DFT results

We ran Meep, on r2SCAN+U with the gap of HSE06 on NiTa2O6 [P42/mnm] and found that its extinction ratio of the wire-grid polarizer at 193 nm is 36.2 dB and its WGP transmittance T at λ = 193 nm is 25 %.
We ran r2SCAN on the (213) facet of CdAgPt2 [I4/mmm] and found that its E_surf is 1.38 J/m^2.
We ran phonons at Γ and the response to a field (r2SCAN+rVV10) on HgCd2SeS2 [Cmc21] and found that its static dielectric constant ε_s (AMSET input) is 12.1 and its ħω_po is 24 meV.
We ran r2SCAN on Bi2O5Te [Cm] and found that its formation energy is -1.21 eV/atom.
We ran Boltzmann equation in r2SCAN on CrInS3 [R-3] (temperature: 300) (remark: without scattering by spins) and found that its κ_l,avg at T = 300 K (r²SCAN) is 5 W/m-K, its minimum over directions of the lattice thermal conductivity κ_l at 300 K from r2SCAN Boltzmann transport is 4.78 W/m-K and its κ_ph anisotropy ratio (max/min, 300 K, r2SCAN-BTE) is 1.11.
When In2Zn4As3I5 [Amm2] is calculated with HSE06 with spin-orbit coupling where it matters, the CBM effective mass is 0.19 mₑ.
We ran r2SCAN on W4GeSi7 [P4mm] and found that its formation energy is -0.24 eV/atom.
When Fe3Co4 [R-3] is calculated with r2SCAN, the maximum local magnetic moment is 3.06 μ_B, the J_s is 2.40 T, the abs(P(E_F)) is 55 % and the ferromagnetic stabilization energy relative to the lowest competing magnetic order is 77 meV per magnetic atom.
When GaVO4 [P-1] is calculated with r2SCAN, the B_0 is 104 GPa.
When Sc3ON [Fddd] is calculated with r2SCAN, the formation energy is -2.17 eV/atom.
We ran Boltzmann equation in r2SCAN+U on V2ZnK2O7 [P4_2/mnm] (temperature: 300) and found that its average phonon linewidth-to-frequency ratio at 300 K from the Boltzmann transport equation with r2SCAN+U is 10.47 %.
When BiIn4Hg2 [P-1] is calculated with r2SCAN, the magnetization M is 0.00 μ_B/atom.